According to HSE12s, CrSn12 [Im-3] (remark: doubtful) has a volume of 26.4 Å³/atom.
According to r²SCAN, AlGaMgS3Se [P1] has a volume of 22.9 Å³/atom.